First-principles data

Cu2ZnSiSeS3 in Cm / r2SCAN+rVV10 / theoretical density 4.46 g/cc / energy above the convex hull of competing phases 9 meV/atom / cohesive energy Ec 3.96 eV atom⁻¹
SrLa2O4 in Cmce / hybrid DFT (HSE06) / theoretical Eg (direct) 4.34 eV / theoretical density 5.39 g/cc / energy above the convex hull of competing phases 197 meV/atom
Tl2PtCl6 in Fm-3m / HSE06 with spin-orbit coupling where it matters, over all directions / electron band mass 0.63 m_0
cubic strontium chloride / DFT (r2SCAN) / theoretical density 3.08 g/cc / cohesive energy Ec 4.30 eV atom⁻¹; vs experimental value: density = 3.1 g/cm³, cohesive energy = 4.23 eV per atom (heats of formation)
monoclinic scandium niobate (ScNbO₄) in C2/m, No. 12 / DFT (r2SCAN) / maximum directional lattice thermal conductivity at 300 K from the Boltzmann transport equation with r2SCAN 13.67 W/m·K
Sr3GeO5 in I4cm, (101) surface / DFT (r2SCAN) (remark: may be polar) / surface energy 1.15 J m-2
Ba2Mo3O10 in C2/m / r2SCAN+U / magnetic moment 0.00 μB/atom
triclinic LuV₂O₆ in P-1, No. 2 / r2SCAN+U / maximum local moment m_max 0.70 Bohr magnetons / magnetization 0.00 T
monoclinic NaCuSe₂ in P2₁/c, No. 14 / r2SCAN+rVV10 / theoretical density 4.85 g/cc / energy above the convex hull of competing phases 40 meV/atom / cohesive energy Ec 3.23 eV atom⁻¹
orthorhombic Gd₂Cu₂Sn in Cmmm, No. 65 / DFT (r2SCAN) (remark: the magnetic order is undecided) / maximum local moment m_max 7.17 Bohr magnetons / magnetization 0.00 T / magnitude of the spin polarization at the Fermi level 0.00 % / energy by which FM order is favored over the best competing order -4 meV per magnetic atom
monoclinic ScNb₂O₆ in P2₁/c, No. 14 / DFT (r2SCAN) / ΔR between polarizations at 633 nm 8 points / average interband ε2 from 800 to 2500 nm 5.5 / mean absorption cross section per unit volume of a small sphere in water at wavelengths from 700 to 1350 nm 19.2 μm² per μm³ / mean absorption cross section per unit volume of a small sphere in water at wavelengths from 400 to 700 nm 1.4 μm² per μm³
Nd5AsSe4 in Immm / DFT (r2SCAN) / formation energy from the elements -2.07 eV atom⁻¹
monoclinic Ba₂GeP₂ in P2₁/c, No. 14 / Boltzmann equation in the hybrid HSE06 / coherence (tunnelling) conductivity normalised to total κL at 300 K (HSE06 + BTE) 6.99 % / κL,max/κL,min at 300 K (HSE06, BTE) 1.14 / smallest principal value of the HSE06 BTE lattice thermal conductivity tensor at 300 K 1.70 W/m·K / mean ratio of phonon linewidth to phonon frequency at 300 K from the Boltzmann equation with HSE06 force constants 1.78 % / average lattice thermal conductivity at 300 K (HSE06) 1.8 W/m·K
rhombohedral boron monoselenide (BSe) in R-3m, No. 166 / G₀W₀@r2SCAN (with r2SCAN's spin-orbit coupling added) / theoretical G0W0+SOC direct band gap 4.35 eV / theoretical ΔEg (direct minus fundamental, SOC-corrected G0W0) 1.25 eV
diamond-cubic germanium / r2SCAN+rVV10 / theoretical density 5.35 g/cc / energy above the convex hull of competing phases -2 meV/atom / cohesive energy Ec 4.06 eV atom⁻¹; vs experimental value: density = 5.323 g/cm³ (diamond cubic, 293 K), cohesive energy = 3.85 eV per atom (diamond, 0 K)
tetragonal ZnBeO₂ in I-42d, No. 122 / phonons at Γ and the response to a field (r2SCAN) / total (electronic + ionic) dielectric constant passed to AMSET 8.4 / effective energy of the polar optical phonons 84 meV